Formula & Functional & Remark & Electron barrier [eV] & Hole barrier [eV] \\
\hline
CaSi deposited on Si (110), with Sc segregation & r2SCAN with HSE06 band edges & this method failed its lab check & 0.48 & 0.64 \\